The Sb–Si complex (Sb_Si–Si_i) in Si (net spin 1 μB at charge +2 and 0 μB at charge +1) was studied in HISS (remark: it has rearranged away from the named sites; the pair isn't bound at some charges), where its mass-weighted displacement ΔQ between the charge states (+2/+1) equals 2.11 amu^½ Å and its largest displacement of an atom between the charge states (+2/+1) equals 0.33 Å.

A hafnium–oxygen divacancy (V_Hf–V_O) in monoclinic HfO2 (on the O site with 3 Hf neighbours at a mean 2.08 Å, net spin 1 μB at charge -1 and 0 μB at charge -2) was studied in DFT (r2SCAN) (remark: one charge is never the lowest (negative U)), where its mass-weighted displacement ΔQ between the charge states (-1/-2) equals 3.35 amu^½ Å and its largest displacement of an atom between the charge states (-1/-2) equals 0.33 Å.